First-principles data

At the HSE06 on r2SCAN geometries level, an O atom (bonded to 2 Ga and 1 Zn at 1.85 to 2.11 Å) in amorphous indium gallium zinc oxide with an atomic ratio of In:Ga:Zn = 2:3:1 (quenched sample no. 3, free of defects) (remark: such values missed their lab check; a learned potential made the glass) shows a ¹⁷O quadrupolar coupling constant C_Q of 5.22 MHz.
At the LAK on r2SCAN geometries level, an O atom (neighbours Ga at 1.89 Å (which has 4 O), Ga at 1.93 Å (4 O), Ga at 2.07 Å (4 O); 3.15 Å from the defect) at an O vacancy (charge +2; the missing O was bonded to 2 Ga and 2 Zn; nearest metals Ga at 2.2 Å, Ga at 2.4 Å, Zn at 2.5 Å, Zn at 2.8 Å and Ga at 3.4 Å) in amorphous Ga-Zn mixed oxide with a molar Ga-to-Zn ratio of 5:1 (remark: such values missed their lab check; a learned potential made the glass) shows a ¹⁷O quadrupolar coupling constant C_Q of 5.78 MHz and an asymmetry η_Q of the quadrupole coupling tensor of 0.48.
At the HSE06 on r2SCAN geometries level, an O atom (bonded to 4 In; 3.60 Å from the defect) at interstitial H (charge +1; as a hydroxyl; nearest metals Zn at 2.4 Å, In at 2.6 Å, In at 2.7 Å, In at 3.0 Å and In at 3.1 Å) in amorphous In-Zn mixed oxide with a molar In-to-Zn ratio of 5:1 (remark: such values missed their lab check; a learned potential made the glass) shows a ¹⁷O quadrupolar coupling constant C_Q of 1.97 MHz.
According to DFT-r2SCAN, an O atom (bonded to 4 In; 3.87 Å from the defect) at an O vacancy holding one H (charge -1; as H on metal; the missing O was bonded to 3 In and 1 Zn; nearest metals In at 2.0 Å, Zn at 2.4 Å, In at 2.4 Å, In at 2.5 Å and Zn at 2.9 Å) in amorphous indium gallium zinc oxide with an atomic ratio of In:Ga:Zn = 2:1:3 (remark: such values missed their lab check; a learned potential made the glass; metals trap two of the electrons, and in HSE06 such forms are almost never as stable as charge +1; includes a lasting rearrangement of the glass) has a ¹⁷O quadrupolar coupling constant C_Q of -2.08 MHz and an asymmetry η_Q of the quadrupole coupling tensor of 0.48.
According to HSE06 on r2SCAN geometries, an O atom (bonded to 3 In and 1 Zn at 1.92 to 2.44 Å) in amorphous indium gallium zinc oxide with an atomic ratio of In:Ga:Zn = 3:2:1 (quenched sample no. 4, free of defects) (remark: such values missed their lab check; a learned potential made the glass) has a ¹⁷O quadrupolar coupling constant C_Q of -2.67 MHz.
According to HSE06 on r2SCAN geometries, an O atom (bonded to 4 Ga; 3.52 Å from the defect) at an O vacancy holding one H (charge -1; as H on metal; the missing O was bonded to 3 Ga; nearest metals Ga at 1.7 Å, Ga at 1.7 Å, Ga at 2.0 Å, Ga at 3.3 Å and Ga at 3.3 Å) in amorphous Ga2O3 (remark: such values missed their lab check; a learned potential made the glass; metals trap two of the electrons) has a ¹⁷O quadrupolar coupling constant C_Q of 1.97 MHz.
According to LAK on r2SCAN geometries, an O atom (bonded to 2 Ga and 1 Zn; to 2 Ga and 2 Zn without the defect; 2.98 Å from the defect) at interstitial H (charge -1; as H on metal; nearest metals Zn at 1.6 Å, Zn at 1.8 Å, Zn at 2.9 Å, In at 3.3 Å and Ga at 3.5 Å) in amorphous indium gallium zinc oxide with an atomic ratio of In:Ga:Zn = 1:2:1 (remark: such values missed their lab check; a learned potential made the glass; usually not the lowest form at this charge; includes a lasting rearrangement of the glass) has a ¹⁷O quadrupolar coupling constant C_Q of 4.75 MHz.
At the HSE06 on r2SCAN geometries level, an O atom (bonded to 3 In and 1 Ga; 2.48 Å from the defect) at an O vacancy holding one H (charge -1; as H on metal; the missing O was bonded to 3 In and 1 Ga; nearest metals Ga at 1.9 Å, In at 2.4 Å, In at 2.6 Å, In at 2.7 Å and In at 3.1 Å) in amorphous In-Ga mixed oxide with a molar In-to-Ga ratio of 1:1 (remark: such values missed their lab check; a learned potential made the glass; it may ionize in a larger cell; metals trap two of the electrons, and in HSE06 such forms are almost never as stable as charge +1; includes a lasting rearrangement of the glass; the sign means little, as η is near 1) shows a ¹⁷O quadrupolar coupling constant C_Q of -2.79 MHz.
At the HSE06 on r2SCAN geometries level, an O atom (bonded to 2 Ga and 1 Zn; 2.80 Å from the defect) at interstitial H (charge +1; as a hydroxyl; nearest metals Ga at 2.2 Å, Ga at 2.4 Å, Ga at 2.6 Å, Ga at 3.1 Å and Zn at 3.3 Å) in amorphous Ga-Zn mixed oxide with a molar Ga-to-Zn ratio of 2:1 (remark: such values missed their lab check; a learned potential made the glass) shows a ¹⁷O quadrupolar coupling constant C_Q of 4.33 MHz.
At the HSE06 on r2SCAN geometries level, an O atom (bonded to 2 In, 1 Ga and 1 Zn; 2.92 Å from the defect) at an O vacancy (charge +2; the missing O was bonded to 1 In, 1 Ga and 1 Zn; nearest metals In at 2.2 Å, Ga at 2.3 Å, Zn at 2.4 Å, Zn at 3.2 Å and Zn at 3.3 Å) in amorphous indium gallium zinc oxide with an atomic ratio of In:Ga:Zn = 1:1:2 (remark: such values missed their lab check; a learned potential made the glass) shows a ¹⁷O quadrupolar coupling constant C_Q of -3.09 MHz.
At the HSE06 on r2SCAN geometries level, an O atom (bonded to 3 Ga at 1.79 to 2.08 Å) in amorphous In-Ga mixed oxide with a molar In-to-Ga ratio of 1:2 (quenched sample no. 4, free of defects) (remark: such values missed their lab check; a learned potential made the glass) shows a ¹⁷O quadrupolar coupling constant C_Q of 4.87 MHz.
At the DFT-r2SCAN level, an O atom (bonded to 1 In and 3 Zn at 1.93 to 2.11 Å) (the lower in coupling of 2 such) in amorphous In-Zn mixed oxide with a molar In-to-Zn ratio of 1:1 (quenched sample no. 5, free of defects) (remark: such values missed their lab check; a learned potential made the glass) shows a ¹⁷O quadrupolar coupling constant C_Q of -1.65 MHz and an asymmetry η_Q of the quadrupole coupling tensor of 0.87.
According to HSE06 on r2SCAN geometries, an O atom (bonded to 2 Ga and 1 Zn; 2.57 Å from the defect) at interstitial H (charge -1; as a hydroxyl; nearest metals Zn at 2.4 Å, In at 2.6 Å, Ga at 2.6 Å, Ga at 2.6 Å and Zn at 2.7 Å) in amorphous In-Ga-Zn oxide (In:Ga:Zn = 1:3:6) (remark: such values missed their lab check; a learned potential made the glass; metals trap two of the electrons, and in HSE06 such forms are almost never as stable as charge +1) has a ¹⁷O quadrupolar coupling constant C_Q of 5.22 MHz.
According to DFT-r2SCAN, an O atom (bonded to 2 In and 1 Zn; 3.37 Å from the defect) at interstitial H (charge -1; as a hydroxyl; nearest metals In at 2.4 Å, In at 2.5 Å, Zn at 2.6 Å, In at 2.7 Å and In at 2.8 Å) in amorphous In-Zn mixed oxide with a molar In-to-Zn ratio of 2:1 (remark: such values missed their lab check; a learned potential made the glass; it may ionize in a larger cell; metals trap two of the electrons, and in HSE06 such forms are almost never as stable as charge +1; includes a lasting rearrangement of the glass) has a ¹⁷O quadrupolar coupling constant C_Q of 3.46 MHz and an asymmetry η_Q of the quadrupole coupling tensor of 0.52.
At the HSE06 on r2SCAN geometries level, an O atom (neighbours Ga at 1.88 Å (which has 4 O), In at 2.13 Å (5 O), In at 2.23 Å (5 O), In at 2.53 Å (6 O); 1.82 Å from the defect) at an O vacancy (charge +2; the missing O was bonded to 1 In and 2 Ga; nearest metals Ga at 2.1 Å, Ga at 2.2 Å, In at 2.3 Å, Ga at 3.2 Å and In at 3.5 Å) in amorphous In-Ga mixed oxide with a molar In-to-Ga ratio of 2:1 (remark: such values missed their lab check; a learned potential made the glass) shows a ¹⁷O quadrupolar coupling constant C_Q of -3.69 MHz and an asymmetry η_Q of the quadrupole coupling tensor of 0.82.
At the DFT-r2SCAN level, an O atom (bonded to 1 In, 1 Ga and 1 Zn; 3.18 Å from the defect) at an O vacancy (charge 0; the missing O was bonded to 1 In, 1 Ga and 1 Zn; nearest metals Ga at 1.5 Å, In at 1.6 Å, Zn at 2.2 Å, Ga at 3.3 Å and Ga at 3.6 Å) in amorphous indium gallium zinc oxide with an atomic ratio of In:Ga:Zn = 1:4:1 (remark: such values missed their lab check; a learned potential made the glass) shows a ¹⁷O quadrupolar coupling constant C_Q of 6.00 MHz and an asymmetry η_Q of the quadrupole coupling tensor of 0.11.
According to LAK on r2SCAN geometries, an O atom (bonded to 4 Zn; 2.53 Å from the defect) at an O vacancy holding two H (charge 0; as two H on metals; the missing O was bonded to 4 Zn; nearest metals Zn at 1.6 Å, Zn at 2.1 Å, Zn at 2.1 Å, Zn at 2.7 Å and Zn at 3.5 Å) in amorphous Ga-Zn oxide (Ga:Zn = 1:5) (remark: such values missed their lab check; a learned potential made the glass; includes a lasting rearrangement of the glass) has a ¹⁷O quadrupolar coupling constant C_Q of -2.09 MHz.
At the DFT-r2SCAN level, an O atom (bonded to 3 In; 3.16 Å from the defect) at an O vacancy (charge +2; the missing O was bonded to 4 In; nearest metals In at 2.2 Å, In at 2.4 Å, In at 2.5 Å, In at 2.7 Å and In at 3.6 Å) in amorphous indium gallium zinc oxide with an atomic ratio of In:Ga:Zn = 4:1:1 (remark: such values missed their lab check; a learned potential made the glass) shows a ¹⁷O quadrupolar coupling constant C_Q of 5.77 MHz and an asymmetry η_Q of the quadrupole coupling tensor of 0.48.
According to LAK on r2SCAN geometries, an O atom (bonded to 4 In; 2.98 Å from the defect) at an O vacancy with one H 2.5 Å away (charge -1; as H on metal; the missing O was bonded to 3 In; the metals nearest to the vacant site are In at 1.7 Å, In at 2.0 Å, In at 2.5 Å, In at 3.3 Å and In at 4.0 Å) in In2O3 in the amorphous state (remark: such values missed their lab check; a learned potential made the glass; it may ionize in a larger cell; metals trap two of the electrons, and in HSE06 such forms are almost never as stable as charge +1) has a ¹⁷O quadrupolar coupling constant C_Q of 1.70 MHz.
At the LAK on r2SCAN geometries level, an O atom (bonded to 1 In and 3 Zn; 3.37 Å from the defect) at interstitial H (charge -1; as a hydroxyl; nearest metals Zn at 2.5 Å, Zn at 2.5 Å, Zn at 2.5 Å, Zn at 2.6 Å and Zn at 3.1 Å) in amorphous In-Zn mixed oxide with a molar In-to-Zn ratio of 1:5 (remark: such values missed their lab check; a learned potential made the glass; it may ionize in a larger cell; metals trap two of the electrons, and in HSE06 such forms are almost never as stable as charge +1) shows a ¹⁷O quadrupolar coupling constant C_Q of -2.55 MHz.
At the LAK on r2SCAN geometries level, an O atom (bonded to 2 Ga and 1 Zn; 3.50 Å from the defect) at an O vacancy (charge +2; the missing O was bonded to 1 Ga and 3 Zn; nearest metals Ga at 2.1 Å, Zn at 2.2 Å, Zn at 2.3 Å, Zn at 2.4 Å and Zn at 3.7 Å) in amorphous Ga-Zn mixed oxide with a molar Ga-to-Zn ratio of 1:1 (remark: such values missed their lab check; a learned potential made the glass; the sign means little, as η is near 1) shows a ¹⁷O quadrupolar coupling constant C_Q of -3.63 MHz.
According to LAK on r2SCAN geometries, an O atom (of a hydroxyl; neighbours In at 2.15 Å (which has 5 O), In at 2.34 Å (6 O), In at 2.37 Å (6 O); H at 0.975 Å; 0.98 Å from the defect) at interstitial H (charge -1; as a hydroxyl; nearest metals In at 2.5 Å, In at 2.5 Å, In at 2.8 Å, In at 3.0 Å and In at 3.3 Å) in amorphous In-Ga mixed oxide with a molar In-to-Ga ratio of 3:1 (remark: such values missed their lab check; a learned potential made the glass; it may ionize in a larger cell; metals trap two of the electrons, and in HSE06 such forms are almost never as stable as charge +1; includes a lasting rearrangement of the glass) has a ¹⁷O quadrupolar coupling constant C_Q of -5.99 MHz and an asymmetry η_Q of the quadrupole coupling tensor of 0.32.
At the LAK on r2SCAN geometries level, an O atom (bonded to 3 In and 1 Zn; 3.05 Å from the defect) at an O vacancy holding two H (charge 0; as two H on metals; the missing O was bonded to 2 In and 2 Zn; nearest metals In at 2.1 Å, Zn at 2.2 Å, Zn at 2.4 Å, In at 2.8 Å and Zn at 3.0 Å) in amorphous In-Zn mixed oxide with a molar In-to-Zn ratio of 1:2 (remark: such values missed their lab check; a learned potential made the glass; includes a lasting rearrangement of the glass) shows a ¹⁷O quadrupolar coupling constant C_Q of -2.67 MHz.
At the LAK on r2SCAN geometries level, an O atom (bonded to 3 In and 1 Zn; 3.34 Å from the defect) at an O vacancy (charge +2; the missing O was bonded to 2 In and 1 Zn; nearest metals Zn at 2.2 Å, In at 2.3 Å, In at 2.4 Å, Zn at 2.7 Å and In at 3.0 Å) in amorphous indium gallium zinc oxide with an atomic ratio of In:Ga:Zn = 3:1:2 (remark: such values missed their lab check; a learned potential made the glass; includes a lasting rearrangement of the glass) shows a ¹⁷O quadrupolar coupling constant C_Q of -2.30 MHz.
At the HSE06 on r2SCAN geometries level, an O atom (bonded to 3 Ga; 2.88 Å from the defect) at interstitial H (charge -1; as H on metal; nearest metals Ga at 1.7 Å, In at 1.8 Å, Ga at 2.3 Å, In at 2.8 Å and Ga at 3.6 Å) in amorphous In-Ga mixed oxide with a molar In-to-Ga ratio of 1:5 (remark: such values missed their lab check; a learned potential made the glass; usually not the lowest form at this charge) shows a ¹⁷O quadrupolar coupling constant C_Q of 3.31 MHz.
At the LAK on r2SCAN geometries level, an O atom (bonded to 2 In and 1 Ga; 2.61 Å from the defect) at interstitial H (charge -1; as H on metal; nearest metals In at 1.8 Å, Zn at 2.2 Å, In at 2.8 Å, In at 3.2 Å and In at 3.2 Å) in amorphous indium gallium zinc oxide with an atomic ratio of In:Ga:Zn = 10:1:1 (remark: such values missed their lab check; a learned potential made the glass; usually not the lowest form at this charge; includes a lasting rearrangement of the glass) shows a ¹⁷O quadrupolar coupling constant C_Q of 4.77 MHz.